{"compound": "tetragonal ZrPdIn2", "space_group": "P4/mmm", "system": "(110) facet, 9.1 Å thick film", "method": "r²SCAN+D3(BJ)", "density of states within about 0.2 eV of the Fermi level [states/eV per atom]": 0.579}